Simulation summary

| Formula | Space group | Case | Theory | Result |
|---|---|---|---|---|
| Gd4O4Se3 | Amm2, orthorhombic | - | r2SCAN, for its lowest face | surface energy 0.76 J/m² |
| MgZrB2O6 | R-3, rhombohedral | - | Boltzmann equation in the hybrid HSE06 | share of the lattice thermal conductivity that is tunnelling between modes at 300 K by the Boltzmann equation in HSE06 3.47 %; ratio of the best direction's lattice thermal conductivity to the worst's at 300 K by the Boltzmann equation in HSE06 1.36; lattice thermal conductivity in its worst direction at 300 K by the Boltzmann equation in HSE06 7.00 W/(m K); mean width of the phonons, as a share of their frequency, at 300 K by the Boltzmann equation in HSE06 1.30 %; mean lattice thermal conductivity at 300 K by the Boltzmann equation in HSE06 8.70 W/(m K); mean lattice thermal conductivity in HSE06 at 300 K in grains of 20 nm 3.95 W/(m K) |
| Ti4CNS2 | P-3m1, trigonal | - | r²SCAN | shear modulus 133 GPa; Young's modulus 323 GPa |
| defect chalcopyrite Ga2ZnTe4 | - | - | r2SCAN+rVV10 | energy of formation -0.45 eV/atom |
| CuYSi | P6_3/mmc, hexagonal | - | GGA-PBEsol | net moment 0.00 μB/atom |
| CrDyTeO6 | P-31c, trigonal | - | r2SCAN+U | bulk modulus 166 GPa |
| MgHg4Se5 | I-4m2 | - | r2SCAN+rVV10 | bulk modulus 50 GPa |
| Sn3BaS4 | Pm, monoclinic | (1 1 0) surface plane | r2SCAN+rVV10 | surface energy 0.47 J/m2 |
| Rh6NbZr | Fm-3m, cubic | - | r²SCAN | volume 14.8 Å³/atom |
| Cu2MgSiSeS3 | Cm | temperature: 300 | HSE | lattice thermal conductivity along c at 300 K by the Boltzmann equation in HSE06 4.63 W/(m K) |
| Sn2TeS | P2_1/m, monoclinic | - | HSE06 with spin-orbit coupling | computed band gap 0.76 eV |
| MnTa | Pm-3m, cubic | - | r²SCAN | density 13.87 g/cm³; energy above competing phases -50 meV/atom; cohesive energy 5.72 eV/atom; states at Fermi level 0.22 per eV per atom |
| ε-SnAg3 | Pmmn, orthorhombic | - | r²SCAN | spin polarisation of the current, negative for the minority spin 0.00 %; lowest plasma frequency of any direction 6.07 eV; highest plasma frequency of any direction 7.03 eV; resistivity times mean free path 13.1 10⁻¹⁶ Ω m²; resistivity times mean free path, along the best axis 11.8 10⁻¹⁶ Ω m²; resistivity times mean free path, along the worst axis 14.6 10⁻¹⁶ Ω m² |
| Ga5As3Se3 | Pmm2, orthorhombic | - | HSE06 with spin-orbit coupling | excess of the least direct gap over the band gap by HSE06 with spin-orbit coupling 0.00 eV; narrowing of HSE06's band gap by spin-orbit coupling 0.02 eV |
| CdMgSe2 | Pna2_1, orthorhombic | - | r²SCAN | volume 27.4 Å³/atom |
| ZrY2N3 | P-3m1, trigonal | - | r²SCAN | root-mean-square Fermi velocity 8.02 10⁵ m/s; plasma frequency along a 5.20 eV; plasma frequency along b 5.20 eV; plasma frequency along c 3.53 eV |